{"formula": "ScAl", "sg": "Pm-3m", "case": "Sb dissolved, Δμ_i ≤ 0 and vacancy E_f ≥ 0 as the only bounds on the rich limits, no limits from other compounds", "xc": "DFT-r2SCAN", "remark": "this method missed its lab check; may not be converged with the cell's size; this route is in doubt", "equilibrium activation energy of diffusion by Sc vacancies, from its most stable site (Sc-rich) [eV]": 4.50, "equilibrium activation energy of diffusion by Sc vacancies, from its most stable site (Al-rich) [eV]": 1.55}